First-principles data

With DFT (PBEsol), we obtain for SrZrTeO6 (P312) a me* of 0.55 m₀.

With rVV10, we obtain for CH2ClI (Pna2_1) (ε_biax = -1% in the (001) plane) a me* of 1.17 m₀.

With mBEEF, we obtain for ScInTa2O8 (P2) a me* of 1.47 m₀.

With PBEsol+D3(BJ), we obtain for CsHgN3O6 (R3) (ε_biax = -4.5% in the (0001) plane, all other strains zero) a me* of 0.48 m₀.

With MGGAC, we obtain for CsAuHgS2 (Cmme) a me* of 0.58 m₀.

Calculations on CaCdPH (P6_3mc) (ε_biax = +1% in the (0001) plane) with HSE06 hybrid DFT yield a me* of 0.45 m₀.

Calculations on Bi2CN2O2 (P-3m1) with DFT-LDA yield a me* of 0.67 m₀.

With AM05, we obtain for LiBC4N4 (P-43m) a me* of 3.45 m₀.

Calculations on C4H4N8O2 (P2_1/c) (uniaxial strain ∥ [001]: -2.4%) with r2SCAN+D3(BJ) yield a me* of 4.30 m₀.

With DFT (PBEsol), we obtain for rhombohedral ScCuO2 (ε_biax = +1.5% in the (11-20) plane) a me* of 0.68 m₀.

Calculations on SrAsH (R3m) (ε_biax = -0.75% in the (0001) plane) with DFT (PBEsol) yield a me* of 0.34 m₀.

Calculations on CuAs2O4 (P4_2/mbc) with r2SCAN+D3(BJ) (remark: doubtful) yield a me* of 2.86 m₀.

Calculations on SnGeS2Se2 (Cm) with DFT-LDA (remark: doubtful) yield a me* of 0.35 m₀.

With r2SCAN meta-GGA, we obtain for Sc2In2As3F3 (C2) a me* of 0.22 m₀.

Calculations on SnCdZnSe3 (Imm2) with HLE17 yield a me* of 0.42 m₀.

With AM05, we obtain for NaMgAsI6 (P312) (remark: doubtful) a me* of 0.72 m₀.

Calculations on GaBr2I (C2/m) with r2SCAN meta-GGA yield a me* of 0.58 m₀.

With DFT-LDA, we obtain for ZnSn3O4 (P4mm) a me* of 0.54 m₀.

Calculations on AgGaSTe (Ima2) (at 4.5 gigapascals) with DFT-LDA yield a me* of 0.26 m₀.

With mBJ, we obtain for ZnPb3O4 (Amm2) a me* of 0.54 m₀.

Calculations on CsMg2Cd2As3 (P-4m2) with DFT (PBEsol) yield a me* of 0.09 m₀.

Calculations on elpasolite Cs2NaYbCl6 (ε_biax = -2.4% in the (001) plane) with HSE06 hybrid DFT yield a me* of 1.11 m₀.

With DFT-LDA, we obtain for CO2 (P4_2/mnm) (at 4 gigapascals) a me* of 0.86 m₀.

With TASK, we obtain for AgGaP2SeS5 (P1) a me* of 0.55 m₀.

With r2SCAN meta-GGA, we obtain for BaZr4O9 (Pmmn) (remark: doubtful) a me* of 2.89 m₀.

With HSE06 hybrid DFT, we obtain for 6H-ZnS (P63mc) a me* of 0.20 m₀. Experiment gives ZnS (hexagonal (C6v)) an electron mass of 0.28 m_e (single crystal).

With v2-sregTM, we obtain for CdS (I-4m2) (lattice parameters set to MnS values) a me* of 0.16 m₀. In experiments on unstrained CdS (wurtzite, P63mc), the electron mass is 0.208 m_e.

Calculations on Cd2Zn4S5Te (P3) (on the lattice of Mg2Zn4S5Te) with DFT (PBEsol) yield a me* of 0.15 m₀.

With r2SCAN meta-GGA, we obtain for ScTaN2O (P4mm) (at 10 gigapascals) a me* of 0.30 m₀.

Calculations on CsKNH5 (Cm) with HSE06 hybrid DFT yield a me* of 0.97 m₀.

Calculations on CsMg3ZnBiAs2 (Pmm2) with HSE06 hybrid DFT (remark: doubtful) yield a me* of 0.33 m₀.

Calculations on Mg2HgZnS4 (P3m1) with PBEsol+D3(BJ) yield a me* of 0.16 m₀.